First-principles data

[SevenNet-0 (machine-learned potential)] Hg4ZnS5 in I-4m2, tetragonal: lowest Γ-point phonon frequency excluding acoustic modes (imaginary reported as negative) = 18.63 1/cm
[SevenNet-0 (machine-learned potential)] SrAu2Ga in R-3m: lowest Γ-point phonon frequency excluding acoustic modes (imaginary reported as negative) = 55.65 1/cm